Computed values

According to r2SCAN, Mg₂TaN₃ (Cmc2₁, #36) has a largest coupling of a longitudinal thickness vibration of 15.6 %, a largest longitudinal piezoelectric strain coefficient of 25.0 pC/N, a largest longitudinal piezoelectric stress coefficient of 1.57 C/m², a largest transverse coefficient e31,f of a clamped film of 1.76 C/m², a largest longitudinal piezoelectric voltage coefficient of 176.3 mV m/N and a largest harvesting figure e31,f²/ε of 28.0 GPa. According to a symmetry test for piezoelectricity, Ba₃Zn₇O₁₀ (Pnnm, #58) has a largest coupling of a longitudinal thickness vibration of 0.0 %, a largest longitudinal piezoelectric strain coefficient of 0.0 pC/N, a size of the longitudinal piezoelectric coefficient d along c of 0.0 pC/N, a largest longitudinal piezoelectric stress coefficient of 0.00 C/m², a largest transverse coefficient e31,f of a clamped film of 0.00 C/m² and a largest longitudinal piezoelectric voltage coefficient of 0.0 mV m/N. At the r2SCAN+rVV10 level, ordered NaSn₀.₅Ge₀.₅I₁.₅Br₁.₅ (R3, #146) shows a largest coupling of a longitudinal thickness vibration of 26.3 %, a largest longitudinal piezoelectric strain coefficient of 83.9 pC/N, a largest longitudinal piezoelectric stress coefficient of 1.21 C/m², a largest transverse coefficient e31,f of a clamped film of 0.53 C/m², a largest longitudinal piezoelectric voltage coefficient of 296.0 mV m/N and a largest harvesting figure e31,f²/ε of 1.1 GPa. At the r2SCAN level, LiCaCuSiS₄ (Pc, #7) shows a largest coupling of a longitudinal thickness vibration of 7.5 %, a largest longitudinal piezoelectric strain coefficient of 19.6 pC/N, a largest longitudinal piezoelectric stress coefficient of 0.79 C/m², a largest transverse coefficient e31,f of a clamped film of 1.14 C/m², a largest longitudinal piezoelectric voltage coefficient of 162.1 mV m/N and a largest harvesting figure e31,f²/ε of 12.5 GPa.